Simulation summary

When PrScPt2Ge2 [C2/m] is calculated with PBEsol, the magnetization M is 0.33 Bohr magnetons per atom.

We ran PBEsol on a (110)-oriented Mn2FeAs surface [F-43m, No. 216] (4.0 Å film) and found that its magnetization M is 2.06 Bohr magnetons per atom.

When a (100)-oriented HfFeGe surface [I4/mmm, No. 139] (3.7 Å film) is calculated with mBEEF, the magnetization M is 0.51 Bohr magnetons per atom.

We ran HISS on a (100) film of FeSb2O6 (about 9 Å thick, with Se for the outermost O) (remark: doubtful: the run may have ended in a false, metastable or unconverged electronic or spin state) and found that its magnetization M is 0.39 Bohr magnetons per atom.